[r2SCAN] Ti4MoC2N3 (space group P63/mmc): bulk modulus = 304 GPa
[r²SCAN+rVV10] Co4Pd (space group R-3m): bulk modulus = 213 GPa
[r²SCAN+U] In3WO6 (space group P-1): bulk modulus = 183 GPa
[r²SCAN+U] Ba8Mn3Os4WO24 (space group Pm-3m): bulk modulus = 140 GPa
[r2SCAN] SrGe2Si2O7 (space group R-3): bulk modulus = 78 GPa
[r2SCAN] GdCo (space group I41/amd): bulk modulus = 53 GPa
[PBEsol] V3W2C3 (space group I4/mmm): bulk modulus = 306 GPa
[r2SCAN] Hf2Ni9Ge (space group P4/mmm): bulk modulus = 203 GPa
[r2SCAN] Li3YMn2Zr2N6 (space group P3m1): bulk modulus = 141 GPa
[r2SCAN] Na4NbB3N6 (space group Im-3m): bulk modulus = 146 GPa
[r2SCAN] Pb3Os2O8 (space group P2): bulk modulus = 101 GPa
[r2SCAN] Ti4GaB6 (space group Pmmm): bulk modulus = 208 GPa